{"formula": "reaction Ir(EtCp)(chd)* → Ir(EtCp)* + chd* on Ir(211) precovered with 7.7 NH per nm²", "case": "1.82 nm² cell, chd: 1,3-cyclohexadiene", "xc": "harmonic transition-state theory on RPBE//rev-vdW-DF2", "remark": "an adsorbate's ring lies on the surface, and has nearly left its metal; the barrier may be too high, as the path starts above the reactants' lowest state; may be too fast, as any rise to the separated fragments isn't counted; the reactant is unbound in this method, so this means little", "log10 of the forward rate constant in s⁻¹ (200 °C)": 2.6, "log10 of the forward rate constant in s⁻¹ (300 °C)": 4.5, "log10 of the forward rate constant in s⁻¹ (400 °C)": 5.7}
{"formula": "the reaction CH2NH* → CHNH* + H* on Al-terminated Ni2Al3(10-11)", "xc": "harmonic transition-state theory on rev-vdW-DF2", "remark": "this method missed its lab check on barriers", "log10 of the forward rate constant in s⁻¹ (200 °C)": 6.4, "log10 of the forward rate constant in s⁻¹ (300 °C)": 7.6, "log10 of the forward rate constant in s⁻¹ (400 °C)": 8.5, "log10 of the backward rate constant in s⁻¹ (300 °C, per site at unit coverages)": 5.6, "log10 of the reaction probability per collision from the gas (300 °C)": 0.0}
{"formula": "the reaction CF3* → CF2* + F* on Rh(100)", "xc": "harmonic transition-state theory on rev-vdW-DF2", "remark": "this method missed its lab check on barriers", "log10 of the forward rate constant in s⁻¹ (200 °C)": 9.4, "log10 of the forward rate constant in s⁻¹ (300 °C)": 10.1, "log10 of the forward rate constant in s⁻¹ (400 °C)": 10.5, "log10 of the backward rate constant in s⁻¹ (300 °C, per site at unit coverages)": 5.1}
{"formula": "decomposition of Ti(CH3)Cl3* to TiCl3* + CH3* on C54-structured TiSi2(111) with Si termination and a precoverage of 17.6 H/nm²", "case": "supercell area of 1.36 nm²", "xc": "harmonic transition-state theory on optB88-vdW//rev-vdW-DF2", "remark": "the same calculation in rev-vdW-DF2 missed its lab check on clean surfaces' barriers; the surface itself rearranges; the layer rearranges into a higher form than its reference, and a lower one may exist; it may split as it lands; the layer has a lower arrangement that the search missed; the barrier may be far too high, as the path may not begin at the reactant's lowest pose; the search may have missed a lower arrangement of the layer; may include a further rebuilding of the surface; only an estimate, as no saddle converged; may be too fast, as any rise to the separated fragments isn't counted", "log10 of the forward rate constant in s⁻¹ (200 °C)": 4.8, "log10 of the forward rate constant in s⁻¹ (300 °C)": 6.3, "log10 of the forward rate constant in s⁻¹ (400 °C)": 7.3}
{"formula": "SiF3N(CH3)2* → N(CH3)2* + SiF3* on the Ni/Si-terminated NiSi(010) surface (b < a < c)", "xc": "harmonic transition-state theory on RPBE//rev-vdW-DF2", "remark": "the reactant is unbound in this method, so this means little", "log10 of the forward rate constant in s⁻¹ (200 °C)": 8.6, "log10 of the forward rate constant in s⁻¹ (300 °C)": 9.2, "log10 of the forward rate constant in s⁻¹ (400 °C)": 9.6}
{"formula": "reaction Ru(acac)2(CO)2* → Ru(acac)(CO)2* + acac* on Al-terminated RuAl(100) precovered with 11.2 H per nm²", "case": "1.61 nm² cell, acac: acetylacetonate", "xc": "harmonic transition-state theory on rev-vdW-DF2", "remark": "this method missed its lab check on clean surfaces' barriers; the saddle is mainly another motion than the bond's breaking; may be too fast, as any rise to the separated fragments isn't counted", "log10 of the forward rate constant in s⁻¹ (200 °C)": 6.5, "log10 of the forward rate constant in s⁻¹ (300 °C)": 7.7, "log10 of the forward rate constant in s⁻¹ (400 °C)": 8.5}
{"formula": "decomposition of adsorbed Ru(PF3)5 to adsorbed Ru(PF3)4 and PF3 over the ruthenium (0001) surface with 1.9 preadsorbed PF3 per square nanometer", "case": "supercell area of 1.59 nm²", "xc": "harmonic transition-state theory on optB88-vdW//rev-vdW-DF2", "remark": "the same calculation in rev-vdW-DF2 missed its lab check on clean surfaces' barriers; the saddle is mainly another motion than the bond's breaking; may be too fast, as any rise to the separated fragments isn't counted; further bonds break past the saddle", "log10 of the forward rate constant in s⁻¹ (200 °C)": 7.8, "log10 of the forward rate constant in s⁻¹ (300 °C)": 8.3, "log10 of the forward rate constant in s⁻¹ (400 °C)": 8.7}
{"formula": "Al(iPr-amd)(CH3)2* → Al(CH3)2* + iPr-amd* over Al-terminated NiAl(100)", "case": "iPr-amd: N,N'-diisopropylacetamidinate", "xc": "harmonic transition-state theory on rev-vdW-DF2", "remark": "this method missed its lab check on barriers", "log10 of the forward rate constant in s⁻¹ (200 °C)": 7.4, "log10 of the forward rate constant in s⁻¹ (300 °C)": 8.5, "log10 of the forward rate constant in s⁻¹ (400 °C)": 9.2, "log10 of the backward rate constant in s⁻¹ (300 °C, per site at unit coverages)": 2.2, "log10 of the reaction probability per collision from the gas (300 °C)": 0.0}
{"formula": "Al(C2H5)3(ads) → Al(C2H5)2(ads) + C2H5(ads) on mixed-terminated (Al/Co) CoAl(110)", "xc": "harmonic transition-state theory on optB88-vdW//rev-vdW-DF2", "remark": "the same calculation in rev-vdW-DF2 missed its lab check on barriers; no saddle, as the path falls straight to the products", "log10 of the forward rate constant in s⁻¹ (200 °C)": 12.4, "log10 of the forward rate constant in s⁻¹ (300 °C)": 12.4, "log10 of the forward rate constant in s⁻¹ (400 °C)": 12.4, "log10 of the backward rate constant in s⁻¹ (300 °C, per site at unit coverages)": 8.7}
{"formula": "the reaction MoI4* → MoI3* + I* on Mo(110) precovered with 7.1 CH3 per nm²", "case": "1.12 nm² cell", "xc": "harmonic transition-state theory on rev-vdW-DF2", "remark": "this method missed its lab check on clean surfaces' barriers; the layer rearranges into a higher form than its reference, and a lower one may exist; an adsorbed state may be short-lived; may be too fast, as any rise to the separated fragments isn't counted", "log10 of the forward rate constant in s⁻¹ (200 °C)": 6.9, "log10 of the forward rate constant in s⁻¹ (300 °C)": 7.9, "log10 of the forward rate constant in s⁻¹ (400 °C)": 8.6}
{"formula": "reaction Zr(MeCp)(CH3)* → Zr(MeCp)* + CH3* on Si-terminated ZrSi2(021) (axes c < a < b)", "xc": "harmonic transition-state theory on r2SCAN+rVV10//rev-vdW-DF2", "remark": "the same calculation in rev-vdW-DF2 missed its lab check on barriers", "log10 of the forward rate constant in s⁻¹ (200 °C)": 10.7, "log10 of the forward rate constant in s⁻¹ (300 °C)": 11.1, "log10 of the forward rate constant in s⁻¹ (400 °C)": 11.4, "log10 of the backward rate constant in s⁻¹ (300 °C, per site at unit coverages)": 0.1}
{"formula": "the reaction SiH3N(CH3)2* → N(CH3)2* + SiH3* on Si-terminated TaSi2(10-12) precovered with 6.5 I per nm²", "case": "1.53 nm² cell", "xc": "harmonic transition-state theory on r2SCAN+rVV10//rev-vdW-DF2", "remark": "the same calculation in rev-vdW-DF2 missed its lab check on clean surfaces' barriers; the surface itself rearranges; an adsorbed state may be short-lived; it may split as it lands; the layer rearranges into a higher form than its reference, and a lower one may exist; the search may have missed a lower arrangement of the layer; may be too fast, as any rise to the separated fragments isn't counted", "log10 of the forward rate constant in s⁻¹ (200 °C)": -23.4, "log10 of the forward rate constant in s⁻¹ (300 °C)": -17.8, "log10 of the forward rate constant in s⁻¹ (400 °C)": -13.8}